DFT results

Task: estimate the sX-LDA result for GaAl2PAs2 (Imm2).
Answer: theoretical smallest direct gap 2.088 eV

Q: What does HISS+SOC give for Ba2LuPO6 (Fm-3m) (+1.6% biaxial strain in the (001) plane, other dimensions held)?
A: The theoretical smallest direct gap is 7.007 eV, the energy relative to the unstrained cell is 8.169 meV/atom and the mean in-plane stress, positive in tension is 6.324 GPa.

Q: What does LAK give for zirconium monosilicide (No. 216)?
A: The theoretical smallest direct gap is 0.411 eV.

Task: estimate the DD-PBE0 result for Ba2ZnO2I2 (C2/m).
Answer: theoretical smallest direct gap 5.310 eV

Q: What does HSE06 give for CsKCd₂P₂ (No. 164)?
A: The theoretical smallest direct gap is 0.927 eV.

Q: What does HSE06 give for TlTaF₆ (No. 225)?
A: The theoretical smallest direct gap is 6.242 eV.

Task: estimate the HSE06 result for Pb₅S₂Se₂Te (No. 160).
Answer: theoretical smallest direct gap 0.738 eV

Task: estimate the PBE0 result for Rb₂NaInI₄ (No. 10) (+0.75% (100) biaxial strain).
Answer: theoretical smallest direct gap 4.270 eV